DFT results

PBEsol on HSE06 geometries predicts that a carbon divacancy in zinc-blende carborundum (3C polytype, charge +1, spin 1/2, about Cs symmetry, nucleus: Si with 3 C at 1.87 to 1.91 Å and 1 Si at 2.63 Å, with the most spin, mean of 2 alike) has a N↑ − N↓ in the atom's Voronoi cell of 0.169 electrons.
DD-PBE0 on HSE06 geometries predicts that the complex formed by substitutional carbon and an interstitial cobalt atom in diamond cubic elemental silicon (charge 0, spin 1/2, about C2v symmetry, nucleus: Si with 4 Si at 2.35 to 2.40 Å and 1 Co at 2.50 Å, 2.5 Å from the atom with the most spin) has a N↑ − N↓ in the atom's Voronoi cell of -0.018 electrons.
r²SCAN on HSE06 geometries gives the complex formed by aluminum on the silicon site and an interstitial copper atom in low quartz (silicon(IV) oxide) (charge -1, spin 1/2, about C2 symmetry, nucleus: Si with 4 O at 1.65 to 1.72 Å and 1 Cu at 2.30 Å, 2.3 Å from the atom with the most spin) (remark: this charge is never the stable one) a N↑ − N↓ in the atom's Voronoi cell of 0.214 electrons.
PBEsol on HSE06 geometries predicts that the complex formed by aluminum on the silicon site and an interstitial oxygen atom in β-trisilicon tetranitride (charge +1, spin 1, about C1 symmetry, nucleus: Si with 4 N at 1.72 to 1.74 Å, 3.49 Å from the atom with the most spin) has a N↑ − N↓ in the atom's Voronoi cell of 0.007 electrons.
DD-PBE0 on HSE06 geometries gives interstitial H next to interstitial H in HfO2 in Pca21 (charge +1, spin 1/2, about C1 symmetry, nucleus: Hf with 7 O at 2.05 to 2.22 Å, 4.63 Å from the atom with the most spin) (remark: this charge is never the stable one; the electron may be partly the host's own) a N↑ − N↓ in the atom's Voronoi cell of 0.013 electrons.